DFT results

[rev-vdW-DF2] N2H4 adsorbed on Rh(111) precovered with 1.3 hfac per nm², 1.57 nm² cell, hfac: hexafluoroacetylacetonate (remark: this method missed its lab check on clean surfaces; the clean surface's cell may differ in width): change in E_ads with respect to the pristine surface (positive = less strongly bound) = -0.60 eV
[optB88-vdW//rev-vdW-DF2] Ru(CH3)Cp(CO)2 adsorbed on Ru(0001) precovered with 7.5 NH per nm², 1.59 nm² cell (remark: the same calculation in rev-vdW-DF2 missed its lab check on clean surfaces; it may split as it lands; the layer has a lower arrangement that the search missed): change in E_ads with respect to the pristine surface (positive = less strongly bound) = 0.62 eV
[r2SCAN+rVV10//rev-vdW-DF2] CH2/Ir(111) with 3.1 acac nm⁻² preadsorbed, 1.61 nm² cell, acac: acetylacetonate (remark: the same calculation in rev-vdW-DF2 missed its lab check on clean surfaces; the layer rearranges into a lower form than its reference; an adsorbed state may be short-lived; the layer has a lower arrangement that the search missed; the search may have missed a lower arrangement of the layer; the clean surface's cell may differ in width): change in E_ads with respect to the pristine surface (positive = less strongly bound) = 0.24 eV
[optB88-vdW//rev-vdW-DF2] MoO2F2* on C2H5-precovered Mo(110), 3.6 C2H5 nm⁻², lateral cell area: 1.12 nm² (remark: the same calculation in rev-vdW-DF2 missed its lab check on clean surfaces; it may split as it lands): change in E_ads with respect to the pristine surface (positive = less strongly bound) = 0.04 eV